{"formula": "β-Ga2O3", "sg": "C2/m", "case": "Ca on Ga's site next to F on O's site, charge 0, on the O site with 3 Ga at 1.84 to 1.94 Å and the Ga site with 6 O at 1.94 to 2.07 Å", "xc": "DFT (r2SCAN)", "remark": "such values missed their lab check, which had only other elements", "initial-state chemical shift of the gallium 2p binding energy for one atom 2.5 Å from the centre of the defect, referenced to the perfect lattice [eV]": 0.37, "initial-state chemical shift of the gallium 2p binding energy for one atom 2.6 Å from the centre of the defect, referenced to the perfect lattice [eV]": 0.70}
{"formula": "wurtzite gallium(III) nitride", "sg": "No. 186", "case": "beryllium–hydrogen defect pair (Be_Ga–Hᵢ), charge state 0", "xc": "DFT (r2SCAN)", "remark": "such values missed their lab check, which had only other elements", "Ga 2p binding-energy shift from the defect-free crystal in the initial-state approximation (average of 3 atoms 3.0 Å from the defect center) [eV]": 0.07, "Ga 2p binding-energy shift from the defect-free crystal in the initial-state approximation (average of 3 atoms 3.1 Å from the defect center) [eV]": -0.02, "Ga 2p binding-energy shift from the defect-free crystal in the initial-state approximation (average of 3 atoms 3.4 Å from the defect center) [eV]": 0.01}
{"formula": "zincblende gallium(III) arsenide", "case": "gallium–oxygen defect pair (Ga_As–O_As), charge state +1", "xc": "DFT (r2SCAN)", "remark": "such values missed their lab check, which had only other elements; the ground state's spin is unsure; one k-point can split like atoms by about 0.3 eV", "initial-state chemical shift of the gallium 2p binding energy for one atom 3.8 Å from the centre of the defect, referenced to the perfect lattice [eV]": 0.56, "initial-state chemical shift of the gallium 2p binding energy for one atom 4.3 Å from the centre of the defect, referenced to the perfect lattice [eV]": 0.30}